Q: What does RPBE on r2SCAN geometries give for a recoiling Si atom in Si [Fd-3m] (bonded to 4 Si, 144-atom cell at 0 K, kicked along [-1 -0.48 0.9], 16° from pointing at a bonded neighbour, on a line that passes 0.7 Å from the Si atom 2.3 Å ahead, one trajectory after a recoil of 14.3 eV) (remark: not checked against measurements)?
A: The max. PE over trajectory frames (perfect lattice taken as zero) is 11.08 eV.